Calculated properties

2H-AlN, beryllium at the aluminum position neighboring silicon at the aluminum position, charge 0, atom: Be with 4 N at 1.79 to 2.01 Å, part of the defect / r2SCAN ΔSCF (remark: such values missed their lab check, which had only other elements) / Be 1s binding energy minus that of beryllium substituting for aluminum in charge state -1: 0.68 eV